First-principles data

(11-20) NiPtCo2Fe2 surface (P-3m1, No. 164), 8.1 Å thick
functional: DFT-r2SCAN
near-Fermi-level density of states (DOS, window half-width ≈ 0.2 eV): 0.557 states/eV per atom
degree of spin polarisation around EF: -55.78 %
maximum atom-resolved spin moment: 3.243 μ_B

(11-20) ZnAgPdBa surface (R3m, No. 160), 11.2 Å thick
functional: r²SCAN+D3(BJ)-ATM
near-Fermi-level density of states (DOS, window half-width ≈ 0.2 eV): 0.428 states/eV per atom

BiCu2Ba2S5 (C2/m, No. 12)
functional: DFT-PBEsol
near-Fermi-level density of states (DOS, window half-width ≈ 0.2 eV): 0.521 states/eV per atom
Hill-averaged shear modulus GH: 26.46 GPa
VRH-averaged elastic modulus E: 68.64 GPa
polycrystalline Poisson's ratio ν (Hill average): 0.297
speed of sound (longitudinal, polycrystalline): 4.023 km s⁻¹
transverse acoustic velocity vT in polycrystalline form: 2.162 km s⁻¹

CuCo2Ru3 (Amm2, No. 38)
functional: DFT-PBEsol
near-Fermi-level density of states (DOS, window half-width ≈ 0.2 eV): 1.133 states/eV per atom
degree of spin polarisation around EF: 4.79 %
maximum atom-resolved spin moment: 1.251 μ_B

HfNi2B2 (I4/mmm), (100) surface, 8.5 Å film
functional: DFT-r2SCAN
near-Fermi-level density of states (DOS, window half-width ≈ 0.2 eV): 0.748 states/eV per atom

(11-20) Ti6NO2 surface (P-31m, No. 162), 7.7 Å thick
functional: DFT-PBEsol
near-Fermi-level density of states (DOS, window half-width ≈ 0.2 eV): 1.330 states/eV per atom

(010) Al2CuPtRu2 surface (Cmmm, No. 65), 12.6 Å thick
functional: mBEEF
near-Fermi-level density of states (DOS, window half-width ≈ 0.2 eV): 0.824 states/eV per atom

(100) Ga2CuPtCa surface (P4/nmm, No. 129), 8.5 Å thick
functional: r²SCAN+SOC
remark: doubtful: the cells may differ in a second way, such as a distortion that only some of them made, so their differences needn't come from the stated change
near-Fermi-level density of states (DOS, window half-width ≈ 0.2 eV): 0.449 states/eV per atom

zirconium ditelluride (C2/m, No. 12)
functional: optB88-vdW
near-Fermi-level density of states (DOS, window half-width ≈ 0.2 eV): 0.321 states/eV per atom

Fe4Pt (I4/m), (110) surface, 13.8 Å film
functional: r²SCAN+rVV10
near-Fermi-level density of states (DOS, window half-width ≈ 0.2 eV): 0.642 states/eV per atom
degree of spin polarisation around EF: -58.26 %
maximum atom-resolved spin moment: 3.259 μ_B

Sc3Ru2Pt (P4/mmm)
functional: r²SCAN+SOC
near-Fermi-level density of states (DOS, window half-width ≈ 0.2 eV): 0.418 states/eV per atom

RhAl6Ge2 (P-62m), (10-10) surface, 5.8 Å film
functional: DFT (LDA)
near-Fermi-level density of states (DOS, window half-width ≈ 0.2 eV): 0.395 states/eV per atom

(101) Ag2ScY3 surface (P4/mmm, No. 123), 13.6 Å thick
functional: DFT (LDA)
near-Fermi-level density of states (DOS, window half-width ≈ 0.2 eV): 1.280 states/eV per atom

(100) V2ZrB2 surface (I4/mmm, No. 139), 10.2 Å thick
functional: DFT-r2SCAN
near-Fermi-level density of states (DOS, window half-width ≈ 0.2 eV): 0.642 states/eV per atom

(11-20) GaAuTi4C2 surface (P-6m2, No. 187), 7.6 Å thick
functional: vdW-DF2
near-Fermi-level density of states (DOS, window half-width ≈ 0.2 eV): 0.781 states/eV per atom

Sn4Cu2Ag, (10-11)-oriented film, film thickness ~7 Å, plane indexed on the ordered lattice, In replacing the outermost Sn atoms
functional: optPBE-vdW
remark: doubtful
near-Fermi-level density of states (DOS, window half-width ≈ 0.2 eV): 0.549 states/eV per atom

(100) SnTi3C surface (P4/mbm, No. 127), 8.9 Å thick
functional: DFT-HSE06
near-Fermi-level density of states (DOS, window half-width ≈ 0.2 eV): 0.462 states/eV per atom

CaRhAsF (P4/nmm), (101) surface, 10.8 Å film
functional: DFT-PBEsol
near-Fermi-level density of states (DOS, window half-width ≈ 0.2 eV): 0.239 states/eV per atom

(110) Ru2MoHf3 surface (P4/mmm, No. 123), 4.5 Å thick
functional: DFT-PBEsol
near-Fermi-level density of states (DOS, window half-width ≈ 0.2 eV): 0.826 states/eV per atom

BiSnPt2 (P-6m2, No. 187)
functional: HSE12s
near-Fermi-level density of states (DOS, window half-width ≈ 0.2 eV): 0.323 states/eV per atom
mean carrier speed at the Fermi energy: 10.45 10⁵ m/s

(111) Ni6Pd2N surface (Fm-3m, No. 225), 8.4 Å thick
functional: BLYP
near-Fermi-level density of states (DOS, window half-width ≈ 0.2 eV): 1.425 states/eV per atom

(100) CrB-type tungsten monoboride surface, 9.5 Å thick
functional: r²SCAN+rVV10
near-Fermi-level density of states (DOS, window half-width ≈ 0.2 eV): 0.403 states/eV per atom

(101) Ir2V surface (I4_1/amd, No. 141), 3.7 Å thick
functional: DFT (LDA)
near-Fermi-level density of states (DOS, window half-width ≈ 0.2 eV): 0.816 states/eV per atom
maximum atom-resolved spin moment: 0.002 μ_B

(10-10) Ni5Pd surface (P-3m1, No. 164), 4.4 Å thick
functional: r²SCAN+rVV10
near-Fermi-level density of states (DOS, window half-width ≈ 0.2 eV): 1.069 states/eV per atom
degree of spin polarisation around EF: -73.04 %
maximum atom-resolved spin moment: 1.038 μ_B

(100) CuWTi surface (P4/nmm, No. 129), 6.3 Å thick
functional: DFT-HSE06
near-Fermi-level density of states (DOS, window half-width ≈ 0.2 eV): 0.569 states/eV per atom

(010) Al6Co5Ru surface (Cmmm, No. 65), 6.0 Å thick
functional: DFT-PBEsol
near-Fermi-level density of states (DOS, window half-width ≈ 0.2 eV): 1.134 states/eV per atom

Hf2VS4Te2 (C2/m)
functional: BEEF-vdW
remark: doubtful
near-Fermi-level density of states (DOS, window half-width ≈ 0.2 eV): 0.516 states/eV per atom

La4ZnAl2 (R-3m), (10-11) surface, 4.5 Å film
functional: DFT-HSE06
near-Fermi-level density of states (DOS, window half-width ≈ 0.2 eV): 1.111 states/eV per atom

NiRuW2, (100)-oriented film, thickness ≈ 8 Å, indexed as {110} in the underlying tetragonal cell, Co substituted for the outermost Ni
functional: HISS
near-Fermi-level density of states (DOS, window half-width ≈ 0.2 eV): 0.655 states/eV per atom

(100) Rh2CaGe2 surface (P4/nmm, No. 129), 6.3 Å thick
functional: SOGGA
near-Fermi-level density of states (DOS, window half-width ≈ 0.2 eV): 0.540 states/eV per atom

(0001) Pd6Y2B surface (R-3m, No. 166), 4.6 Å thick
functional: HSE12s
near-Fermi-level density of states (DOS, window half-width ≈ 0.2 eV): 0.279 states/eV per atom

AuMgSb (F-43m, No. 216)
functional: DFT-r2SCAN
near-Fermi-level density of states (DOS, window half-width ≈ 0.2 eV): 0.139 states/eV per atom